Calculated properties

Ge(100)-(2×1), with one H on each dimer atom, band of the C-C stretch of CH3 bonded to C (mixed with the rock of CH3 bonded to C; N-C stretch of CH2 bonded to C and N; the lower in wavenumber of 2 such; 3 modes per cell) at the reacting site after the step Ge-H* + Hf(NEtMe)4 → Ge-Hf(NEtMe)3* + HNEtMe, 1.3 nm² cell; GGA-PBEsol (remark: the product may have lower forms); mean length of the stretching bonds: 1.519 Å